DFT results

Task: estimate the HSE result for Ti$_{6}$RuTeSe (#189) (remark: doubtful: it includes the strain energy of another functional's geometry).
Answer: relative energy vs. P$\bar{6}$ ordering 1.177 meV atom⁻¹

Task: estimate the PET-OMat-S (machine-learned potential) result for Sc$_{3}$RuCoAl$_{3}$Ga (#6) (Pm ordered phase, 33% dissimilar pairs).
Answer: relative energy vs. P$\bar{6}$ ordering 48.66 meV atom⁻¹

Q: What does HISS+SOC give for Sc$_{6}$CuTeSe (#189) (remark: doubtful: it includes the strain energy of another functional's geometry)?
A: The relative energy vs. P$\bar{6}$ ordering is 2.355 meV atom⁻¹.

Task: estimate the HSE result for Zr3PtNiAgAl3 (P-62m) (remark: doubtful: it includes the strain energy of another functional's geometry).
Answer: relative energy vs. P$\bar{6}$ ordering -6.982 meV atom⁻¹

Q: What does TPSS give for Zr$_{3}$PtPdNiAl$_{3}$ (#190) (remark: doubtful: it includes the strain energy of another functional's geometry)?
A: The relative energy vs. P$\bar{6}$ ordering is -1.689 meV atom⁻¹.